DFT results

CsCl-type CdTm (space group Pm-3m, no. 221) was studied in DFT-HSE06, where its ΔEf equals -0.3 eV per atom.